Simulation summary

Q: What does r2SCAN+rVV10 give for Fm-3m Pt(100) on P4132 Nb3Al2C(100)?
A: The work of separation W_sep is 5.45 J/m², the shortest distance across the interface is 1.99 Å and the contact potential across the interface is 1.81 eV.

Q: What does r2SCAN+rVV10 give for PrScO3 (101)/cubic CdS (100), coincidence cell 2?
A: The work of separation W_sep is 1.22 J/m², the shortest distance across the interface is 2.14 Å and the interface dipole potential step ΔV is -0.869 eV.

Task: estimate the r2SCAN+rVV10 result for P-3m1 Ba5Nb4O15(0001) on P63mc GaN(11-20).
Answer: work of separation W_sep 0.743 J/m², shortest distance across the interface 2.02 Å and interface dipole potential step ΔV -2.65 eV

Q: What does r2SCAN+rVV10 give for Cu6Sn5 (001)/YRh2 (110)?
A: The work of separation W_sep is 3.08 J/m², the shortest distance across the interface is 2.47 Å and the contact potential across the interface is 0.304 eV.